{"compound": "HfPdPtAu", "space_group": "F222", "method": "AM05", "D(E) averaged from about 0.4 eV below to about 0.4 eV above E_F [states/eV per atom]": 0.298}